{"compound": "AuAl₂", "space_group": "Fm3̄m", "system": "Cl diffusing interstitially, at the highest saddle for diffusion in three dimensions, Cl next to 3 Al and 2 Au, host Al displaced off the lattice sites", "method": "DFT-r2SCAN", "lower Cl vibrational frequency ħω normal to the jump path in a rigid host lattice [meV]": 21, "higher vibrational energy ħω of Cl perpendicular to the migration path (host atoms fixed) [meV]": 38}